Simulation summary

Calculations on a neutral vacancy on the Nb sublattice (site 3 of 3) in NbSSe [P-6m2] (36-atom supercell) with PBE+D3(BJ) yield an average DOS within approximately ±0.4 eV of the Fermi level of 0.698 states/eV per atom.

Calculations on the (100) surface of SnSi2 [I-4m2] (8.2 Å film, hydrogen-capped) with GLLB-SC yield a calculated electronic band gap of 1.39 eV.